Calculated properties

Task: estimate the DD-PBE0 on HSE06 geometries result for Pd on the Ga site (PdGa) in monoclinic gallium(III) oxide (charge -1, spin 1, on the Ga site with 6 O at a mean 2.00 Å, about Cs symmetry, nucleus: Pd with 6 O at 2.12 to 2.24 Å, part of the defect and with the most spin).
Answer: net spin within the atom's Voronoi cell 1.443 electrons

Task: estimate the r²SCAN ΔSCF on r²SCAN+rVV10 geometries result for a surface Al atom (bonded to 3 O, and to 2 O of the adsorbate; 0.5 Å below the adsorbate-free surface's top heavy atom) beside reacted acetylacetone (enol) (split into C5H7O2 (on Al) and H (on O)) on bare amorphous Al2O3 substrate (areal coverage of 0.90 per square nanometer) (remark: one small patch, and a learned potential made the glass; other products may be lower).
Answer: aluminum 2p3/2 core-electron binding energy shift (ΔCEBE) from the same level in the substrate -0.02 eV, initial-state part of BE(Al 2p3/2) − BE(substrate Al 2p3/2) -0.17 eV and final-state contribution to the Al 2p3/2 core-level shift relative to the substrate peak 0.15 eV

Q: What does DFT (r2SCAN) give for an O atom (bonded to 2 Ga and 1 Zn at 1.84 to 1.96 Å) (the lower in coupling of 2 such) in amorphous GaZnO_x (Ga/Zn = 2/1) (pristine, quenched model 8) (remark: such values missed their lab check; a learned potential made the glass)?
A: The NQCC C_Q for ¹⁷O is 2.57 MHz and the quadrupolar asymmetry parameter ηQ is 0.54.

Q: What does HSE06 ΔSCF on r²SCAN+rVV10 geometries give for a C atom (in C2H6Al; bonded to 3 H and Al; one of 2 alike) of reacted AlMe3 (split into C2H6Al (on O) and C2H6 (with CH3 from the slab, with no bond to the surface)) on α-cristobalite SiO2(101) slab carrying 4.9 OCH3 per nm² of surface (areal coverage of 0.61 per square nanometer) (remark: not checked against measurements; other products may be lower)?
A: The shift in C 1s binding energy from that of C bonded to 3 H and Al in gaseous trimethylaluminum (TMA) is -1.84 eV.

Task: estimate the hybrid DFT (HSE06) result for N occupying a lattice site of Si with additional H near the interface between a film of Si3N4 and its Si(001) substrate (at a depth of 9.0 Å in the Si from interface 2) (remark: one site in one model).
Answer: net spin magnetic moment in charge state +1 1 μ_B and highest Hirshfeld atomic spin density, on Si, q = +1 0.44 μ_B

Task: estimate the PBE0-D3(BJ)/SMD//B3LYP-D4 with no outer waters result for the aqueous conversion of [Ru(C2O4)2(H2O)2]²⁻ (octahedral, singlet, ligand bound by 4 carboxyl O) to [Ru(C2O4)2(H2O)3]²⁻ (octahedral, singlet, ligand bound by 3 carboxyl O) (balanced by liquid water; ligand, in any protonation state: oxalate) (remark: not checked against measurements).
Answer: change in standard Gibbs free energy at 25 °C 26.1 kJ mol⁻¹

Q: What does hybrid DFT (HSE06) give for P on O's site in free-standing monolayer BiOCl (remark: such sites, shapes and spins missed their lab check)?
A: The total spin magnetisation (q = 0) is 1 μ_B, the distance from P to the nearest Bi atom, charge state q = 0 is 2.60 Å, the atomic charge of P by Bader partitioning, total charge 0 is -0.52 e, the total spin magnetisation (q = -1) is 0.0 μ_B, the distance from P to the nearest Bi atom, charge state q = -1 is 2.58 Å and the atomic charge of P by Bader partitioning, total charge -1 is -0.74 e.

Task: estimate the hybrid DFT (HSE06) result for Nb on the Cd site (NbCd) in zincblende cadmium telluride (space group F-43m, #216).
Answer: shortest Nb–Te separation, defect charge +2 2.68 Å, off-center distance of the Nb dopant, charge state +2 0.06 Å, shortest Nb–Te separation, defect charge +1 2.74 Å, off-center distance of the Nb dopant, charge state +1 0.07 Å, shortest Nb–Te separation, defect charge 0 2.78 Å and off-center distance of the Nb dopant, charge state 0 0.15 Å